Calculated properties

Q: What does MACE-MPA-0 (machine-learned potential) give for TiPt5 (space group Cmmm)?
A: The min. optical phonon freq. at Γ (imag. as negative) is 85.06 1/cm.

Q: What does HSE06 hybrid DFT give for Cd4Zn2SeS3Te2 (space group C2) (biaxially strained by -1.5% in the (001) plane)?
A: The min. optical phonon freq. at Γ (imag. as negative) is 38.21 1/cm.